First-principles data

DFT-r2SCAN run on TaCo47Ga16 (space group Fmm2) finished: formation energy per atom = -0.1 eV/atom
HSEsol run on CuHg2GaSe4 (space group I-42m) finished: computed band gap = 0.5 eV
a search for surface states (r²SCAN) run on Cu2InAlSeS3 (space group P1) (remark: may differ on a face or cut of like energy) finished: surface band gap (semilocal DFT) = 1.04 eV
vdW-DF-cx run on Bi2GeSe4 (space group R3m) finished: ρ_calc = 7.22 g cm⁻³, E_hull (compound itself excluded from the hull) = 28 meV atom⁻¹
DFT-r2SCAN run on (012) BaSn2S5 surface (space group Pccn) finished: surface energy = 0.3 J m-2
DFT-r2SCAN run on (310) CeNiPb surface (space group F-43m), NM calculation finished: surface energy = 1.2 J m-2
DFT-r2SCAN run on Li5InSn (space group R3m), (01-12) surface finished: surface energy = 0.7 J m-2
a constant relaxation time in r²SCAN with spin-orbit coupling run on Cu2GeSe2S (space group Cc), temperature: 300 finished: thermopower of the undoped material at 300 K = -95 uV/K